Computed values

crystal	system	theory	remark	bond length Si-H [Å]	shortest bond length Si-N [Å]	longest bond length Si-N [Å]	height above the adsorbate-free surface's top heavy atom [Å]
bare Si(100), with buckled dimers (p(2×2))	Si atom (bonded to H and 3 N) of intact adsorbed SiH(NMe2)3, coverage 0.85 per nm²	r2SCAN+rVV10	at best metastable, as a reacted form is lower	1.46	1.70	1.84	2.1